{"compound": "Hg4 Mg2 Se5 Te1", "space_group": "P3m1", "method": "PET-OMat-S (machine-learned potential)", "E_form [eV per atom]": -0.51}
{"compound": "Hf1 O1 Zr1", "space_group": "P3m1", "system": "+1.2% shear, axes [0001] and [1-100]", "method": "r2SCAN+D3(BJ)", "density of states within about 0.2 eV of the Fermi energy [states/eV per atom]": 0.244, "mean Fermi velocity ⟨vF⟩ [10⁵ m/s]": 6.237, "direction-averaged Drude plasma frequency [eV]": 4.250, "direction-averaged ρλ [10⁻¹⁶ Ω m²]": 18.65, "strain energy [meV/atom]": 0.808, "shearing stress (τ) [GPa]": 1.381}
{"compound": "La1 Ru3 Ta2", "space_group": "P4/mmm", "method": "DFT-PBEsol", "lowest optical-branch frequency at the BZ center (negative for an imaginary mode) [1/cm]": 59.16}
{"compound": "Ba2 Cu1 Si1", "space_group": "R3m", "method": "DFT (r2SCAN)", "density of states within about 0.2 eV of the Fermi energy [states/eV per atom]": 0.613, "mean Fermi velocity ⟨vF⟩ [10⁵ m/s]": 3.192, "direction-averaged Drude plasma frequency [eV]": 2.277, "free-carrier plasma energy in the ab plane [eV]": 2.572, "ħω_p,c [eV]": 1.523, "ρλ product along [001] [10⁻¹⁶ Ω m²]": 78.51}
{"compound": "Ag1 Ge2 Pd1 Sr1", "space_group": "F222", "method": "DFT (r2SCAN)", "density of states within about 0.4 eV of the Fermi energy [states/eV per atom]": 0.424}
{"compound": "Ni1 Pd1 V4", "space_group": "Cmmm", "system": "-3% (001) biaxial strain", "method": "DFT (LDA)", "density of states within about 0.2 eV of the Fermi energy [states/eV per atom]": 1.031}
{"compound": "Ta4Nb2V", "space_group": "Cmmm", "method": "hybrid DFT (HSE06)", "E_form [eV per atom]": 0.04}
{"compound": "Ni3 Ta1", "space_group": "Fmmm", "method": "DFT (r2SCAN)", "Debye temperature from elastic constants [K]": 421.6}
{"compound": "Cu1 Ir2 Nb1", "space_group": "I4/mmm", "method": "DFT-PBEsol", "mean atomic volume [Å3/atom]": 14.2}
{"compound": "Cd1 Ga2 Hf1 O6", "space_group": "P-3m1", "method": "M06-HF", "theoretical lowest direct band-gap energy E_dir [eV]": 9.965}
{"compound": "As1 Ba2 Bi3 Ca2 Zn2", "space_group": "Cm", "method": "MACE-MPA-0+D3(BJ) (machine-learned potential)", "compression modulus [GPa]": 38}
{"compound": "Al1 Ni1 Sr2", "space_group": "R3m", "method": "DFT-PBEsol", "density of states within about 0.2 eV of the Fermi energy [states/eV per atom]": 0.832, "mean Fermi velocity ⟨vF⟩ [10⁵ m/s]": 3.821, "shear modulus (VRH average) [GPa]": 5.63, "polycrystalline Young's modulus (Hill) [GPa]": 15.65, "elastic stiffness coefficient c11 [GPa]": 41.94, "elastic stiffness coefficient c12 [GPa]": 32.81}